Computed values

When CaCdSe2 (space group I41/amd, No. 141) is calculated with r2SCAN+rVV10, the magnetic moment is 0.0 μB/atom.
When La2SnSb2Te2Se (space group P4/nmm) is calculated with r2SCAN+rVV10, the magnetic moment is 0.0 μB/atom.
We ran r2SCAN+rVV10 on Cs2TlBiSe3 (space group P213, No. 198) and found that its magnetic moment is 0.0 μB/atom.
We ran r2SCAN meta-GGA on Ba6Mo5O20(AsO4) (space group P-1, No. 2) (remark: the magnetic order is undecided) and found that its magnetic moment is 0.0 μB/atom.
When Tc3CO (space group P-3m1, No. 164) is calculated with DFT (PBEsol), the magnetic moment is 0.0 μB/atom.
When KNa2Ge3S6 (space group P-1, No. 2) is calculated with HSEsol, the magnetic moment is 0.0 μB/atom.
We ran HSE06 hybrid DFT on Cu4Ga4Si7P12S4 (space group P-4, No. 81) and found that its magnetic moment is 0.0 μB/atom.
When K3AgHgSb2 (space group Pc, No. 7) is calculated with r2SCAN meta-GGA, the magnetic moment is 0.0 μB/atom.
When PdSbO4 (space group I41md) is calculated with r2SCAN meta-GGA, the magnetic moment is 0.2 μB/atom.
We ran r2SCAN meta-GGA on Ta9Nb7C12N6 (space group P-31m) and found that its magnetic moment is 0.0 μB/atom.
We ran r2SCAN meta-GGA on Ti8NbSi15O47N (space group P1, No. 1) and found that its magnetic moment is 0.0 μB/atom.
When hafnium silicon telluride (HfSiTe) (space group I4/mmm, No. 139) is calculated with r2SCAN+D4, the magnetic moment is 0.0 μB/atom.